{"formula": "Cu2BaSe2", "sg": "I4/mmm", "xc": "PET-OMAD-S (machine-learned potential)", "compression modulus [GPa]": 60}
{"formula": "PtSc", "sg": "R-3m", "xc": "PET-OMAD-S (machine-learned potential)", "compression modulus [GPa]": 137}
{"formula": "cubic AlP", "measured": "bulk modulus = 95 GPa", "xc": "PET-OMAD-S (machine-learned potential)", "compression modulus [GPa]": 83}
{"formula": "NbW2CN2", "sg": "P3m1", "xc": "GGA-PBEsol", "compression modulus [GPa]": 375}